Computed values

HSE03 predicts that the (111) surface of cubic PdTl2Cl6 (No. 225) (film 11.2 angstroms in thickness) has an EA of 5.45 eV.

GGA-PBEsol predicts that rhombohedral PtNi2Cu3 (No. 166) has a calculated Eg of 0.00 eV.